{"compound": "YPdGa₂", "space_group": "Cmcm", "system": "neutral Pd on the Y site, 32-atom cell, μ_i = μ_i(pure element)", "method": "r2SCAN meta-GGA", "formation energy [eV]": 2.4}
{"compound": "Ba₂Pd₃Ga₄Sn", "space_group": "C222", "system": "neutral vacant Pd site (5-fold site), 30-atom cell, μ_i = μ_i(pure element)", "method": "r2SCAN meta-GGA", "formation energy [eV]": 1.7}
{"compound": "Ta2Fe3Sn", "space_group": "P63/mmc", "system": "neutral Sn vacancy, 36-atom cell, from the pure elements", "method": "HSE06 hybrid DFT", "remark": "doubtful: it includes the strain energy of another functional's geometry", "formation energy [eV]": 2.6}
{"compound": "SrRh₂SiAs", "space_group": "I4mm", "system": "neutral Si on the Rh site, 25-atom cell, μ_i = μ_i(pure element)", "method": "DFT (PBEsol)", "formation energy [eV]": 2.0}
{"compound": "In₇GaAs₅Sb₃", "space_group": "Pm", "system": "neutral vacant As site (site 5 of 5), 32-atom cell, μ_i = μ_i(pure element)", "method": "DFT-LDA", "remark": "doubtful: it includes the strain energy of another functional's geometry", "formation energy [eV]": 2.5}
{"compound": "Ti₂MoCu", "space_group": "Fm3̄m", "system": "neutral Mo on the Ti site, 32-atom cell, μ_i = μ_i(pure element)", "method": "r2SCAN meta-GGA", "formation energy [eV]": 0.8}
{"compound": "Ga₃As₂Sb", "space_group": "P4̄m2", "system": "neutral As on the Sb site, 24-atom cell, μ_i = μ_i(pure element)", "method": "SOGGA", "formation energy [eV]": -0.5}
{"compound": "NaBaTa₂O₆", "space_group": "Cmmm", "system": "neutral Na on the Ta site, 30-atom cell, μ_i = μ_i(pure element)", "method": "HSE06 hybrid DFT", "remark": "doubtful: it includes the strain energy of another functional's geometry", "formation energy [eV]": 4.4}
{"compound": "Ti8GaC4", "space_group": "I4/m", "system": "neutral C interstitial, 26-atom cell, from the pure elements", "method": "r2SCAN meta-GGA", "formation energy [eV]": -0.6}
{"compound": "TiCu₉In₂", "space_group": "C2/m", "system": "neutral Ti on the In site, 36-atom cell, μ_i = μ_i(pure element)", "method": "HSE06 hybrid DFT", "remark": "doubtful: it includes the strain energy of another functional's geometry", "formation energy [eV]": -0.1}
{"compound": "WPtCu", "space_group": "P4/nmm", "system": "neutral vacant Pt site, 54-atom cell, μ_i = μ_i(pure element)", "method": "HSE06 hybrid DFT", "remark": "doubtful: it includes the strain energy of another functional's geometry", "formation energy [eV]": 3.1}
{"compound": "WMo₃S₄Te₄", "space_group": "Cm", "system": "neutral vacant Te site (site 1 of 4), 24-atom cell, μ_i = μ_i(pure element)", "method": "DFT (PBEsol)", "remark": "doubtful: it includes the strain energy of another functional's geometry", "formation energy [eV]": 2.1}
{"compound": "Rh₂CuAgAl₈", "space_group": "P1̄", "system": "neutral O interstitial defect, 24-atom cell, μ_i = μ_i(pure element)", "method": "MACE-MPA-0 (machine-learned potential)", "formation energy [eV]": -3.2}
{"compound": "Ga₄Al₄P₇As", "space_group": "P1", "system": "neutral H interstitial defect, 32-atom cell, μ_i = μ_i(pure element)", "method": "SevenNet-0 (machine-learned potential)", "formation energy [eV]": 0.6}
{"compound": "SnSi₅C₆", "space_group": "P4̄m2", "system": "neutral vacant Sn site, 48-atom cell, μ_i = μ_i(pure element)", "method": "DFT-LDA", "remark": "doubtful: it includes the strain energy of another functional's geometry", "formation energy [eV]": 4.9}
{"compound": "HfPt4S4Se6", "space_group": "C2/m", "system": "neutral Se vacancy (site 1 of 3), 30-atom cell, from the pure elements", "method": "rVV10", "formation energy [eV]": 1.9}
{"compound": "La₂Ru₂Al", "space_group": "Immm", "system": "neutral vacant Al site, 35-atom cell, μ_i = μ_i(pure element)", "method": "DFT (PBEsol)", "formation energy [eV]": 2.6}
{"compound": "Al₂PAs", "space_group": "Pca2₁", "system": "neutral vacant P site, 32-atom cell, μ_i = μ_i(pure element)", "method": "PET-OMat-S+D3(BJ) (machine-learned potential)", "formation energy [eV]": 3.1}
{"compound": "Pt2GeSi2", "space_group": "P-1", "system": "neutral Si vacancy (4-fold site), 30-atom cell, from the pure elements", "method": "PET-OMAD-S (machine-learned potential)", "formation energy [eV]": 2.1}
{"compound": "Hf₈C₃N₃S₂", "space_group": "P3̄m1", "system": "neutral vacant N site (site 2 of 2), 48-atom cell, μ_i = μ_i(pure element)", "method": "r2SCAN+D3(BJ)", "formation energy [eV]": 3.7}
{"compound": "K₃BP₂", "space_group": "C2/c", "system": "neutral vacant B site, 24-atom cell, μ_i = μ_i(pure element)", "method": "SOGGA", "remark": "doubtful: it includes the strain energy of another functional's geometry", "formation energy [eV]": 0.9}
{"compound": "Ba₂SrAu₆", "space_group": "P3̄1m", "system": "neutral Sr on the Ba site, 27-atom cell, μ_i = μ_i(pure element)", "method": "DFT-LDA", "remark": "doubtful: it includes the strain energy of another functional's geometry", "formation energy [eV]": 0.2}
{"compound": "Mg₂TiPd₉", "space_group": "P4/mmm", "system": "neutral vacant Pd site (site 2 of 4), 48-atom cell, μ_i = μ_i(pure element)", "method": "r2SCAN meta-GGA", "formation energy [eV]": 1.4}
{"compound": "Ba6PdAu2Ag", "space_group": "R3", "system": "neutral Ag-on-Au antisite (next to 6 Ba and 1 Pd), 30-atom cell, from the pure elements", "method": "vdW-DF-cx", "remark": "doubtful: it includes the strain energy of another functional's geometry", "formation energy [eV]": 1.0}